Calculated properties

At the r2SCAN level, BaSrAgZn [#38] shows an unscreened free-carrier plasma energy ħω_p of 3.31 eV, a lowest of the three principal unscreened plasma energies of 2.36 eV, a lowest plasmon energy ħω_pl of 7.65 eV, a localised surface plasmon Q factor (−ε_1/ε_2) for 633 nm light of 1.2, an α_s (opaque sample) of 34 % and a light transmittance τ_v of a 10 nm layer of 50 %. At the r2SCAN level, La2Au4Al3 [#64] shows a hyperbolic bandwidth of 0.00 eV and a mean imaginary part of the interband dielectric function from 800 to 2500 nm of 55. At the r²SCAN+rVV10 level, Sr2Ga [C2/m] shows a formation enthalpy of -0.3 eV per atom. At the r2SCAN level, Sr4Au3In [#25] shows an ε_2 at 3 eV excluding the intraband (Drude) term of 5.5 and an ε_2 at 5 eV excluding the intraband (Drude) term of 4.2. According to r²SCAN+U, garnet-type Mn3Cr2Ge3O12 has a minimum germanium–oxygen bond distance d_min of 1.76 Å, a minimum chromium–oxygen bond distance d_min of 1.98 Å and a minimum manganese–oxygen bond distance d_min of 2.30 Å. According to r²SCAN+rVV10, NaAgSnBr6 [#149] has an avg. Bader vol. (Na) of 10.0 Å^3, an avg. Bader vol. (Ag) of 19.6 Å^3, an avg. Bader vol. (Sn) of 14.7 Å^3 and an avg. Bader vol. (Br) of 37.0 Å^3. At the r²SCAN+rVV10 level, Cs2Bi2PuS6 [#12] shows a mean Bader charge on cesium atoms of 0.82 e, a mean Bader charge on bismuth atoms of 1.38 e, a mean Bader charge on plutonium atoms of 1.96 e and a mean Bader charge on sulfur atoms of -1.06 e. According to r2SCAN, PtPb4 [#125] has an ε_2 at 3 eV excluding the intraband (Drude) term of 14 and an ε_2 at 5 eV excluding the intraband (Drude) term of 5.9. At the r²SCAN+U+rVV10 level, InVSbF6 [P3] shows a hydrostatic pressure coefficient of the energy gap of -70.6 meV/GPa, a theoretical band gap volume deformation potential of 0.77 eV, a theoretical a_V (lowest direct gap) of 0.00 eV, a volume scaling exponent of the magnetic moment of 0.00 and a hydrostatic bulk modulus of 10.9 GPa. According to r2SCAN, Ag2BeSnS4 [I-4] has a m_e* (DOS) of 0.22 m_e, an effective conduction band density of states (300 K) of 2.6e+18 cm^-3, an energy distance from the lowest conduction band to the next of 1.51 eV, a hole effective mass of 1.3 m_e, a hole density-of-states effective mass of 2.5 m_e and a valence-band effective DOS at 300 K of 9.8e+19 cm^-3. According to r2SCAN, Pd2O2F3 [#15] has a mean Bader charge on palladium atoms of 1.59 e, a mean Bader charge on oxygen atoms of -0.73 e and a mean Bader charge on fluorine atoms of -0.57 e. According to r²SCAN+rVV10, C16H12CdN10S2 [#2] has a 1s-projected electron count per H site in the occupied bands of 0.7, a H 1s-band center vs. VBM (occupied states) of -6.51 eV, a 3p-projected electron count per S site in the occupied bands of 4.4 and a S 3p-band center vs. VBM (occupied states) of -1.74 eV. At the r²SCAN+rVV10 level, Ru-99 Mossbauer data on La6RuIr2Br3 [#12] shows a Ru isomer shift relative to Ru metal of 0.53 mm/s, an eQV_zz(Ru) of -0.53 mm/s, a Ru-site V_zz of -6.81 ×10²¹ V/m² and an asymmetry parameter of the electric field gradient at Ru of 0.07. At the r2SCAN level, Ta6CrAl [Pm-3] shows a volume scaling exponent of the magnetic moment of 2.33 and a hydrostatic bulk modulus of 186 GPa. According to r²SCAN+rVV10, C8H14F3PS [#2] has an E_hull of 196 meV atom⁻¹, an E_coh per atom of 4.20 eV per atom and a theoretical density of 1.48 g/cm^3. At the r²SCAN+U level, Ti2VO5 [#15] shows a bulk modulus B of 189 GPa. According to r2SCAN, Si [#217] has a formation enthalpy of 0.1 eV per atom. According to r²SCAN+U, SrFe(SeO4)2 [P-1] has a theoretical min. direct gap of 2.22 eV. According to r2SCAN, V3W2Mo3 [#71] has a real part of the relative permittivity at 633 nm of -1.5 and an imaginary dielectric function ε_2(633 nm) of 27. According to r²SCAN+rVV10, Cs4Tl3AgBr8 [#166] has a mean Bader charge on cesium atoms of 0.83 e, a mean Bader charge on thallium atoms of 0.66 e, a mean Bader charge on silver atoms of 0.56 e and a mean Bader charge on bromine atoms of -0.73 e. At the r2SCAN level, LaCu2SnSb [#129] shows a La-site V_zz of 3.89 ×10²¹ V/m², an asymmetry parameter of the electric field gradient at La of 0.00, a modulus of the lanthanum nuclear quadrupole coupling e²Qq/h of 19.4 MHz, a maximum lanthanum nuclear quadrupole resonance (NQR) frequency of 4.15 MHz, a Sn-site V_zz of -18.9 ×10²¹ V/m² and an asymmetry parameter of the electric field gradient at Sn of 0.00. At the r2SCAN level, Ba6Ga2Bi [#71] shows a mean Bader charge on barium atoms of 0.91 e, a mean Bader charge on gallium atoms of -1.62 e and a mean Bader charge on bismuth atoms of -1.96 e. According to r2SCAN, Rh3Zn2Ga [#123] has a small-sphere absorption in water over the 400–700 nm range of 18 μm²/μm³ and a small-sphere absorption in water over the 700–1350 nm range of 8.1 μm²/μm³. At the r2SCAN level, MgRu4Sn3 [#139] shows an unscreened free-carrier plasma energy ħω_p of 5.61 eV, a lowest of the three principal unscreened plasma energies of 5.45 eV, a lowest plasmon energy ħω_pl of 19.08 eV, an α_s (opaque sample) of 48 %, a light transmittance τ_v of a 10 nm layer of 26 % and a hyperbolic bandwidth of 0.00 eV.